Task: estimate the HSE06 result for orthorhombic Rb₂NaGaAs₂ in #72.
Answer: calculated VBM–CBM gap 1.5 eV

Q: What does HSE06 give for cubic Cs₂LiLuF₆ in #225?
A: The calculated VBM–CBM gap is 9.4 eV.

Q: What does r2SCAN give for hexagonal TlPbBiF₆ in #174?
A: The calculated VBM–CBM gap is 3.9 eV.

Q: What does DD-RSH-CAM with spin-orbit coupling give for cubic NaLi₂Sb in #225?
A: The calculated VBM–CBM gap is 1.2 eV.

Task: estimate the r2SCAN+rVV10 result for rock-salt LuTe in Fm-3m.
Answer: calculated VBM–CBM gap 0.0 eV

Q: What does r2SCAN+rVV10 give for rhombohedral Sr₃O₂Cl₂ in #166?
A: The calculated VBM–CBM gap is 4.2 eV.

Q: What does HSE06 give for monoclinic potassium pyrocarbonate in #5?
A: The calculated VBM–CBM gap is 6.8 eV.

Task: estimate the GW (G₀W₀@r2SCAN) result for orthorhombic RbInH₂ in #51.
Answer: calculated VBM–CBM gap 1.8 eV

Q: What does HSE06 give for Li2BaF4 in P2?
A: The calculated VBM–CBM gap is 9.0 eV.

Task: estimate the HSE06 result for rhombohedral Cu₄TiTe₄ in #160.
Answer: calculated VBM–CBM gap 0.2 eV

Task: estimate the optB86b-vdW result for tetragonal TaNbS in #129.
Answer: calculated VBM–CBM gap 0.0 eV

Task: estimate the vdW-DF-cx result for monoclinic Nb₂Br₇F₃ in #5.
Answer: calculated VBM–CBM gap 1.8 eV

Task: estimate the r2SCAN result for orthorhombic SrCuCrS₃ in #63.
Answer: calculated VBM–CBM gap 0.3 eV

Task: estimate the HSE06 result for triclinic Cs₅AuSn₄ in #2.
Answer: calculated VBM–CBM gap 1.1 eV

Task: estimate the GW (G₀W₀@r2SCAN) result for hexagonal KAcF₄ in #174.
Answer: calculated VBM–CBM gap 10.7 eV

Q: What does HSE06 give for monoclinic TaO₂Cl₂ in #15?
A: The calculated VBM–CBM gap is 2.4 eV.